First-principles data

| compound | method | remark | energy of the singlet state with respect to the triplet state [kJ/mol] |
|---|---|---|---|
| gaseous Mo(CH3O)3Cl | PW6B95-D3(BJ)//ωB97X-D3(BJ) | the singlet is spin-contaminated, so the true gap may be twice this | 34.4 |
| gaseous RuHCl5 | PW6B95-D3(BJ)//ωB97X-D3(BJ) | the singlet is spin-contaminated, so the true gap may be twice this; spin-contaminated; a species has a lower, rearranged form | 50.7 |
| gaseous RhOCl(PF3)2 | r2SCAN-D4//ωB97X-D3(BJ) | the singlet is spin-contaminated, so the true gap may be twice this; a species has a lower, rearranged form | 30.0 |
| gaseous Mo(NH2)Cl3 | PW6B95-D3(BJ)//ωB97X-D3(BJ) | the singlet is spin-contaminated, so the true gap may be twice this | 25.9 |